| compound | system | method | remark | smallest-magnitude principal value of the ¹¹⁹Sn hyperfine tensor [MHz] | intermediate-magnitude principal value of the ¹¹⁹Sn hyperfine tensor [MHz] | largest-magnitude principal value of the ¹¹⁹Sn hyperfine tensor [MHz] |
|---|---|---|---|---|---|---|
| cassiterite (SnO2) | complex of an Al atom occupying a Sn lattice site and a Ga atom occupying a Sn lattice site (Al_Sn–Ga_Sn), charge -1, spin 1/2, about Cs symmetry, nucleus: Sn with 6 O at 2.04 to 2.19 Å, 2.19 Å from the atom with the most spin | DFT-HSE06 | the isotropic part lacks core polarization | 135 | 139 | 161 |